Simulation summary

Crystal  Symmetry  Case  Method  Remark  Result
nitrided SiO2/4H-SiC (polar faces)  -  Si atom (bonded to 3 C at 1.97 to 2.01 Å; 3.0 Å from the defect's centre; 0.5 Å into the 4H-SiC from the interface at the Si face (0001) of 4H-SiC) at an O vacancy with added H (charge -1; 1.6 Å into the amorphous SiO2 from the interface at the Si face (0001) of 4H-SiC) in a stack  HSE06 ΔSCF  atoms' shifts narrowly missed their lab check; one small model of the interface; a lower structure may be missing; the frozen core made Si's shifts 12% too large in test molecules  ΔEB(Si 2p) relative to the same atom in the defect-free system -2.63 eV
La-doped HfO2/SiO2 on Si(001)  -  Si atom (bonded to 2 O at 1.63 to 1.65 Å and 2 Si at 2.36 to 2.38 Å; bonded to the added O; 0.4 Å into the Si from the Si/SiO2 interface at the channel's lower face) at a Si dangling bond (backed by two Si and one O) with added OH (charge 0; 0.7 Å into the amorphous SiO2 from the Si/SiO2 interface at the channel's lower face) in a stack  r2SCAN ΔSCF on HSE06 geometries  atoms' shifts narrowly missed their lab check; one small model of the interface; the frozen core made Si's shifts 12% too large in test molecules  ΔEB(Si 2p) relative to the same atom in the defect-free system 0.46 eV
HfO2/Si(001) interface  -  Si atom (bonded to 1 O at 1.74 Å and 2 Si at 2.42 to 2.43 Å; 0.0 Å from the defect's centre; 0.1 Å into the Si from the interface) at a Si dangling bond (backed by two Si and one O) (charge -1; 0.1 Å into the Si from the interface) in a stack  r2SCAN ΔSCF on HSE06 geometries  atoms' shifts narrowly missed their lab check; one small model of the interface; the frozen core made Si's shifts 12% too large in test molecules  ΔEB(Si 2p) relative to the same atom in the defect-free system -1.47 eV
HfSiO4  #141  complex formed by F on the O site and N on the O site (F_O–N_O), charge 0, atom: Si with 1 N at 1.62 Å, 2 O at 1.62 Å and 1 F at 1.72 Å, 1.6 Å from the defect  HSE06 ΔSCF on r2SCAN geometries  such values missed their lab check; the frozen core may make Si's shifts 10 to 20% too large  Si 2p core-level binding energy shift from the defect-free crystal -0.11 eV
Hf0.5Zr0.5O2 on Si(001) with an interfacial SiO2 layer  -  Si atom (bonded to 1 H at 1.72 Å and 4 Si at 2.33 to 2.52 Å; bonded to the added H; 7.4 Å into the Si from the Si/SiO2 interface at the channel's upper face) at interstitial H (charge -1; 7.4 Å into the Si from the Si/SiO2 interface at the channel's lower face) in a stack  HSE06 ΔSCF  atoms' shifts narrowly missed their lab check; one small model of the interface; the frozen core made Si's shifts 12% too large in test molecules  ΔEB(Si 2p) relative to the same atom in the defect-free system -0.45 eV
SiO2/Si(110) interface  -  Si atom (bonded to 3 Si at 2.36 to 2.51 Å; 2.1 Å from the defect's centre; 8.9 Å into the Si from the interface) at a Si vacancy (charge 0; 8.6 Å into the Si from the interface) in a stack  HSE06 ΔSCF  atoms' shifts narrowly missed their lab check; one small model of the interface; the frozen core made Si's shifts 12% too large in test molecules  ΔBE(Si 2p) vs. the interior mean of defect-free Si 0.12 eV
zircon-type ZrSiO4  -  complex formed by a missing O atom and a missing O atom (V_O–V_O), charge -2, atom: Si with 3 O at 1.70 to 1.71 Å, 1.3 Å from the defect  PBEsol ΔSCF on r2SCAN geometries  such values missed their lab check; the frozen core may make Si's shifts 10 to 20% too large  Si 2p core-level binding energy shift from the defect-free crystal -1.82 eV
SiO2 film on Si3N4  -  Si atom (bonded to 4 N at 1.69 to 2.03 Å; 2.9 Å from the defect's centre; 5.2 Å into the amorphous Si3N4 from the other interface) at an N vacancy (charge +1; 5.8 Å into the amorphous Si3N4 from the interface) in a stack  r2SCAN ΔSCF on HSE06 geometries  atoms' shifts narrowly missed their lab check; one small model of the interface; atoms move off their sites; a lower structure may be missing; the frozen core made Si's shifts 12% too large in test molecules  silicon 2p binding energy minus its average over the interior of the amorphous Si3N4 lacking the defect 1.13 eV
4H-SiC  P63mc  Si on C's site next to interstitial O, 4H polytype, charge -2, on the C site with 4 Si at 1.88 to 1.90 Å, atom: Si with 4 Si at 2.13 to 2.16 Å and 1 O at 2.21 Å, part of the defect  HSE06 ΔSCF on r2SCAN geometries  such values missed their lab check; the frozen core may make Si's shifts 10 to 20% too large  Si 2p XPS chemical shift vs. the mean of all silicon sites in the defect-free crystal -4.00 eV
Si2N2O/Si(001) interface  -  Si atom (bonded to 3 N at 1.64 to 1.85 Å and 1 O at 1.66 Å; 0.0 Å from the defect's centre; 3.6 Å into the amorphous Si2N2O from the interface) at a Si dangling bond (backed by two N and one O) (charge +1; 3.6 Å into the amorphous Si2N2O from the interface) in a stack  HSE06 ΔSCF  atoms' shifts narrowly missed their lab check; one small model of the interface; the frozen core made Si's shifts 12% too large in test molecules; includes this model's interface dipole  ΔBE(Si 2p) vs. the interior mean of defect-free Si 3.98 eV
BN  F-43m  C on N's site next to Si on B's site, charge 0, atom: Si with 1 C at 1.69 Å and 3 N at 1.70 Å, part of the defect  HSE06 ΔSCF on r2SCAN geometries  such values missed their lab check; the frozen core may make Si's shifts 10 to 20% too large  Si 2p core-level shift with respect to Si_B in the +1 charge state -1.85 eV
HfO2/SiO2 on strained Si0.75Ge0.25(001) with the in-plane lattice constant of Si  -  Si atom (bonded to 1 H at 1.48 Å, 2 Si at 2.32 to 2.33 Å and 1 Ge at 2.38 Å; bonded to the added H; 1.6 Å into the Si0.75Ge0.25 from the Si0.75Ge0.25/SiO2 interface at the channel's upper face) at a Si vacancy with added 2 H (charge 0; 2.5 Å into the Si0.75Ge0.25 from the Si0.75Ge0.25/SiO2 interface at the channel's upper face) in a stack  r2SCAN ΔSCF on HSE06 geometries  atoms' shifts narrowly missed their lab check; one small model of the interface; the alloy is an ordered stand-in; the frozen core made Si's shifts 12% too large in test molecules  ΔEB(Si 2p) relative to the same atom in the defect-free system -0.06 eV